Calculated properties

formula  method  remark  result
Tl(0001) on Pt-terminated PtCoO2(0001)  r²SCAN+rVV10  -  reversible work per unit area to separate the interface into two free surfaces 3.48 J/m2; min(W_sep, 2γ_metal) 0.94 J/m2; angle of contact 0 °; interfacial separation 2.33 Å
amorphous TaYO4 on 4H-SiC  r²SCAN with hybrid band edges  a learned potential made the glass; this method failed a lab check: barrier for electrons  conduction-edge offset (insulator minus the semiconductor) 0.308 eV
ZnGeN2(100)/Zn2SnO4(101) [spinel (111)] stack  r²SCAN+rVV10  -  work per unit area to separate the interface into two free surfaces 2.19 J/m2; smallest cross-interface atomic separation 1.88 Å; interface dipole potential step ΔV 1.83 eV
cubic La2O3(110)/bcc W(110) stack  r²SCAN+rVV10  this method missed its lab check  bulk static dielectric constant of the film material along the film normal 16.6; bulk-crystal electronic permittivity of the film material in the film's out-of-plane direction 4.03
Pt3Ga deposited on Si(001)  r2SCAN  -  γ_int -1.03 J/m2
Y(10-10)/monolayer InSe  r²SCAN+rVV10  the sheet didn't stay whole  Wad (unrelaxed) 6.072 J/m2; interfacial spacing 0.811 Å; contact work function 3.434 eV; vacuum level change (sheet-covered minus bare surface) 1.973 eV
amorphous Ti0.9Si0.1O2 on monolayer WSe2  dielectric-dependent PBE0  a learned potential made the glass; this method failed its lab check  computed Eg (insulator) 5.001 eV
crystalline Ni3Ta gate on amorphous HfSiO4, with 7 O/nm² at the interface  r2SCAN  a learned potential made the glass; this method failed its lab check  gate electrode EWF 4.853 eV
Ti(0001)/YScO3(100) stack  r²SCAN+rVV10 with HSE06 band edges  this method failed a lab check: a barrier's change between two metals on one substrate  n-type Schottky barrier height 1.54 eV; p-type Schottky barrier height 4.76 eV
P6/mmm ThIr5(0001) on P21 Te2O5(001)  r²SCAN+rVV10 with HSE06 band edges  this method failed a lab check: a barrier's change between two metals on one substrate  n-type Schottky barrier height 0.82 eV; p-type Schottky barrier height 2.51 eV
tetragonal MoO2(101)/rhombohedral GeTe(11-20) stack  r²SCAN+rVV10  this method failed a lab check: work of separation  work per unit area to separate the interface into two free surfaces 1.04 J/m2
amorphous B0.6Ga0.4O1.5 on GaP  r2SCAN  a learned potential made the glass; this method failed its lab check  dielectric film density 2.919 g/cm^3; electronic dielectric constant of the gate insulator 2.429
CuAl2(101)/hexagonal Si3N4(10-10) stack  r²SCAN+rVV10 with HSE06 band edges  this method failed a lab check: a barrier's change between two metals on one substrate  n-type Schottky barrier height 3.76 eV; p-type Schottky barrier height 2.03 eV
Ti5Si3 deposited on InGaP2(110)  r²SCAN with HSE06 band edges  this method failed a lab check: a barrier's change between two contacts on one III–V crystal; this method failed a lab check: a barrier's change between two nitrides or other such compounds on Si or Ge  n-type Schottky barrier height 0.79 eV; p-type Schottky barrier height 0.95 eV
WSi2(001)/Na4OI2(001) stack  r²SCAN+rVV10  -  smallest cross-interface atomic separation 3.01 Å; interface dipole potential step ΔV 1.09 eV
LaZn4 on AlGaN2(000-1)  r2SCAN  -  γ_int 1.09 J/m2
interface of AlGaAs (Al content 50%) with AlAsP (P content 31.25%) (substrate: Al0.1875Ga0.8125As(001))  HSE06 + spin-orbit coupling  -  Ec(second layer) - Ec(first layer) -0.426 eV; Ev(first layer) - Ev(second layer) 0.395 eV; computed band gap of the first layer 1.955 eV; computed band gap of the second layer 1.925 eV
Tb(0001)/hexagonal ZnS(10-10) [4H polytype] stack  r²SCAN+rVV10  this method failed a lab check: work of separation  work per unit area to separate the interface into two free surfaces 2.31 J/m2
TiN(100)/ZrGeO4(001) stack  r²SCAN+rVV10  this method failed a lab check: work of separation  work per unit area to separate the interface into two free surfaces 1.29 J/m2
interface of BaHf0.5Ti0.5O3 with Ba0.5Sr0.5Zr0.5Sn0.5O3 (substrate: BaHf0.5Ti0.5O3(001))  a dielectric-dependent hybrid + spin-orbit coupling  -  Ev(first layer) - Ev(second layer) 0.519 eV; computed band gap of the first layer 4.217 eV; computed band gap of the second layer 6.644 eV
Zr5Si3 deposited on Si(001), with Ir segregated at the interface  r2SCAN  -  γ_int 0.52 J/m2
TmIn3(100)/In2O3(100) stack  r²SCAN+rVV10  this method failed a lab check: work of separation  work per unit area to separate the interface into two free surfaces 2.76 J/m2
GdB2 deposited on α-Ga2O3(11-20)  r²SCAN with HSE06 band edges  this method failed its lab check; 4f levels left out  n-type Schottky barrier height -0.02 eV; p-type Schottky barrier height 4.64 eV
SiO2(amorphous)/HfO2(largely crystalline) with a layer of TeO_x  r2SCAN  a learned potential made the glass  ΔVt -0.907 V; extra thickness 3.676 Å; energy per cation relative to the crystalline oxide -0.143 eV
Bi(0001)/monolayer GeSe  r²SCAN+rVV10  -  Wad (unrelaxed) 0.385 J/m2; interfacial spacing 3.171 Å; contact work function 4.112 eV; vacuum level change (sheet-covered minus bare surface) 0.240 eV
Pnnm CrB4(100) on Pnma AlO2H(100)  r²SCAN+rVV10 with HSE06 band edges  this method failed a lab check: a barrier's change between two metals on one substrate  n-type Schottky barrier height 2.83 eV; p-type Schottky barrier height 5.02 eV
interface of InGaSb (In content 68.75%) with InAlSb (In content 93.75%) (substrate: InSb(001))  HSE06 + spin-orbit coupling  a layer has next to no gap  Ec(second layer) - Ec(first layer) 0.183 eV; Ev(first layer) - Ev(second layer) 0.105 eV; computed band gap of the first layer -0.128 eV; computed band gap of the second layer 0.160 eV
Bi3Se4(0001)/rhombohedral Ga2O3(0001) stack  r²SCAN+rVV10  -  smallest cross-interface atomic separation 2.59 Å; interface dipole potential step ΔV -0.65 eV
Cu(111) on Ta2O5(100)  r²SCAN+rVV10 with HSE06 band edges  -  n-type Schottky barrier height 0.59 eV
hexagonal CdSe(10-10)/Y2SiO5(10-1) stack  r²SCAN+rVV10  -  work per unit area to separate the interface into two free surfaces 0.65 J/m2; smallest cross-interface atomic separation 2.22 Å; interface dipole potential step ΔV 0.42 eV
Co(0001) on NaTaO3(120)  r²SCAN+rVV10  this method failed a lab check: a work of adhesion's change between two substrates  reversible work per unit area to separate the interface into two free surfaces 1.03 J/m2; min(W_sep, 2γ_metal) 1.03 J/m2; angle of contact 127 °
Sr2NI(0001)/LaNbO4(22-1) stack  r²SCAN+rVV10  -  work per unit area to separate the interface into two free surfaces 0.31 J/m2; smallest cross-interface atomic separation 3.35 Å; interface dipole potential step ΔV -0.53 eV